First-principles data

Formula  Symmetry  Case  Method  Result
NbMoSe₄  Cmmm, no. 65  -  SevenNet-l3i5 (machine-learned potential)  lowest optical-branch frequency at the BZ center (negative for an imaginary mode) -84.34 cm-1
Ti₂N₂O  Cmc2₁, no. 36  -3% uniaxial strain along [001]  DFT-PBE  E_strain 4.106 meV/atom; stress along the uniaxial loading direction (positive for tension) -2.348 GPa